1. layered LiNbO2: HSE06, on the structure from r²SCANh, of the electrons alone, at long wavelengths refractive index n (HSE06) 2.850, HSE06 birefringence 1.344